[DFT (r2SCAN)] interstitial Zn near the interface of amorphous HfO2 on amorphous In3GaZn2O8, 3.9 Å into the amorphous HfO2 from interface 2, bonded to 5 O at charge +2 (remark: one site in one model; shallow levels aren't counted): stable charge across the gap of amorphous In3GaZn2O8 = 2 e
[ωB97M-V/SMD//B3LYP-D4 with 12 explicit outer waters] formation of [Ge(HPO₄)(H₂PO₄)(OH)₃(H₂O)]²⁻ from [Ge(HPO₄)(OH)₄]²⁻ and H₃PO₄ in aqueous solution, ligand, in any protonation state: phosphate (remark: not checked against measurements, and ωB97M-V/SMD's mean absolute error on binding constants is 2.5 log units): log10 of the equilibrium constant at 25 °C = 6.3, standard Gibbs energy of reaction at 25 °C = -36.1 kJ/mol
[RPBE] interstitial O at the coincidence interface of tetragonal MoSi2(110) with O-terminated α-quartz SiO2(0001), one solute atom per 1.59 nm², matched at 9:7 surface cells, rotated by 19°, SiO2 strained by 4.4% and 4% (remark: not checked against measurements; an idealized interface, with no sites tried inside the SiO2; the partner has distorted): segregation energy from an interstitial site in bulk MoSi2 (negative if bound) (most stable site) = -4.59 eV
[r2SCAN+rVV10 on rescaled r2SCAN geometries] hexagonal vanadium disilicide (VSi₂) (space group P6₂22), bound N–vacancy pair, with the vacancy on the Si site,, N next to 1 Si and 3 V (remark: not checked against measurements): binding energy of interstitial N to the vacancy (positive if they attract, without zero-point energy) = 1.46 eV, binding energy of interstitial N to the vacancy (positive if they attract, with zero-point energy from r2SCAN) = 1.49 eV
[RPBE at r2SCAN's lattice] alpha-gallium nitride, complex formed by a silicon dopant on a gallium site and a scandium dopant on a gallium site (Si_Ga–Sc_Ga), charge +1, C1 symmetry: mean distance from Si to 4 N neighbours (for the defect's Si) = 1.775 Å
[LAK on r2SCAN geometries] In₂O₃ in the amorphous state, O atom (bonded to 3 In; 2.56 Å from the defect) at an O vacancy holding two H (charge 0; as two H on metals; the missing O was bonded to 4 In; nearest metals In at 2.1 Å, In at 2.2 Å, In at 2.4 Å, In at 2.9 Å and In at 3.9 Å) (remark: such values missed their lab check; a learned potential made the glass): quadrupole coupling C_Q of ¹⁷O = 4.06 MHz
[harmonic transition-state theory on RPBE//rev-vdW-DF2] loss of one Cl atom from adsorbed MoOCl₄ to the Mo(321) surface, leaving MoOCl₃* and Cl*, at a chlorine precoverage of 7.2 atoms per nm², 1.11 nm² cell (remark: an adsorbed state may be short-lived; it may split as it lands; the saddle has no imaginary mode on a rigid slab; the layer rearranges into a higher form than its reference, and a lower one may exist; may be too fast, as any rise to the separated fragments isn't counted; the reactant is unbound in this method, so this means little): log10 of the forward rate constant in s⁻¹ (200 °C) = 11.2, log10 of the forward rate constant in s⁻¹ (300 °C) = 11.6, log10 of the forward rate constant in s⁻¹ (400 °C) = 11.8
[DFT (LDA)] heterobilayer of SnSSe over SnSe₂, stacked AbC AcB, with atomic planes Se, Sn, S from the bottom up in the upper layer, sites lettered from the bottom, anions in capitals, strained to a common lattice (remark: not checked against measurements): valence band maximum relative to the vacuum above = -6.246 eV, conduction band minimum relative to the vacuum above = -5.675 eV